{"compound": "rhombohedral Li2MgHgF6", "space_group": "R3", "system": "+2% uniaxial strain along [0001]", "method": "r²SCAN", "average transverse strain [%]": -0.410}
{"compound": "rhombohedral SrIrZn2", "space_group": "R3m", "method": "LDA", "electronic density of states near the Fermi level (within about 0.2 eV) [states/eV per atom]": 0.485, "average Fermi velocity [10⁵ m/s]": 4.223}
{"compound": "Au2In2SnSb", "space_group": "R3m", "method": "r²SCAN", "atomic volume [Å^3/atom]": 24.8}
{"compound": "RuPt2Cd", "space_group": "P4/mmm", "method": "GGA-PBEsol", "electronic density of states near the Fermi level (within about 0.2 eV) [states/eV per atom]": 0.919, "average Fermi velocity [10⁵ m/s]": 3.408, "G_Hill [GPa]": 86.80, "VRH Young's modulus [GPa]": 230.5, "single-crystal elastic constant C11 [GPa]": 387.8, "single-crystal elastic constant C12 [GPa]": 122.1}
{"compound": "tetragonal Ti4NiCu3", "space_group": "P4mm", "method": "rMS-RPBEl", "atomic volume [Å^3/atom]": 14.0}
{"compound": "stannite Cu2CdGeSe4", "space_group": "I-42m", "system": "-1.2% biaxial strain in the (001) plane", "method": "r²SCAN", "E(ε) − E(0) [meV/atom]": 1.511, "average of the two in-plane principal stresses (tension taken as positive) [GPa]": -0.886}
{"compound": "Ti2Ta2SeS", "space_group": "Imma", "method": "HSE06+D3(BJ)", "bulk modulus B [GPa]": 120}
{"compound": "LuCu4In", "space_group": "F-43m", "system": "+3.6% biaxial strain in the (001) plane", "method": "HISS", "softest optical mode frequency at q = 0 (negative if unstable) [cm-1]": 97.36}
{"compound": "BaCu3B2", "space_group": "P6/mmm", "method": "GGA-PBEsol", "ΔEf [eV/atom]": 0.29}
{"compound": "L12 NbZn3", "space_group": "Pm-3m", "method": "GGA-PBEsol", "electronic density of states near the Fermi level (within about 0.2 eV) [states/eV per atom]": 0.342, "average Fermi velocity [10⁵ m/s]": 5.546, "polarization-averaged intraband plasma energy [eV]": 4.592, "ρ × λ (directional average) [10⁻¹⁶ Ω m²]": 14.63}
{"compound": "trigonal Pt2Se3Te", "space_group": "P3m1", "method": "rVV10", "atomic volume [Å^3/atom]": 22.9}
{"compound": "tetragonal TaNbPdNi", "space_group": "P4mm", "method": "HSE", "electronic density of states near the Fermi level (within about 0.2 eV) [states/eV per atom]": 0.407, "average Fermi velocity [10⁵ m/s]": 5.420}
{"compound": "tetragonal Ga4P2AsSb", "space_group": "P-42m", "method": "MS2", "calculated bandgap [eV]": 0.66}
{"compound": "SiO2", "space_group": "C2221", "system": "+1.5% uniaxial strain along [001]", "method": "r²SCAN", "ε(0)": 3.8, "observed": "unstrained SiO2 (amorphous): static permittivity = 3.9 (298 K)"}
{"compound": "monoclinic Hg3Zn3Se4Te2", "space_group": "Cm", "system": "at 0.5 GPa", "method": "GGA-PBEsol", "atomic volume [Å^3/atom]": 27.1}
{"compound": "orthorhombic MnCoIrSn", "space_group": "Pmmm", "method": "MACE-MPA-0 (machine-learned potential)", "bulk modulus B [GPa]": 190}
{"compound": "hexagonal TeAsCl", "space_group": "P6_3mc", "system": "-1.2% uniaxial strain along [1-100]", "method": "rVV10", "E(ε) − E(0) [meV/atom]": 0.719, "uniaxial stress (tension positive) [GPa]": -0.696}
{"compound": "monoclinic CsAlSe3", "space_group": "Cc", "system": "-0.8% biaxial strain in the (001) plane", "method": "GGA-PBEsol", "remark": "doubtful: two programs disagree under PBEsol", "atomic volume [Å^3/atom]": 31.7}
{"compound": "orthorhombic Mn2InGa2", "space_group": "Cmmm", "method": "GGA-PBEsol", "remark": "not the ground state; without LO-TO splitting", "maximum zone-center phonon frequency (no LO-TO splitting) [cm-1]": 268}
{"compound": "BaPdAs2", "space_group": "Cmcm", "system": "on the lattice of BaPdSb2", "method": "r²SCAN", "electronic density of states near the Fermi level (within about 0.2 eV) [states/eV per atom]": 0.482}
{"compound": "tetragonal BaZnCd3", "space_group": "I4mm", "system": "on the lattice of BaZnIn3", "method": "r²SCAN", "average nearest-neighbor distance [Å]": 2.968, "average distance from the Cd site to its first coordination shell [Å]": 2.899}
{"compound": "tetragonal Ta8Al", "space_group": "I4/mmm", "system": "+1% biaxial strain in the (001) plane, other dimensions held", "method": "GGA-PBEsol", "electronic density of states near the Fermi level (within about 0.2 eV) [states/eV per atom]": 1.070, "E(ε) − E(0) [meV/atom]": 4.568, "average of the two in-plane principal stresses (tension taken as positive) [GPa]": 3.957}
{"compound": "rhombohedral CNH6F", "space_group": "R3m", "method": "HSE06+D3", "atomic volume [Å^3/atom]": 8.2}
{"compound": "CsKZnO2", "space_group": "I4mm", "method": "r²SCAN+D3(BJ)", "highest Gamma-point phonon wavenumber of the calculated cell [cm-1]": 777.5}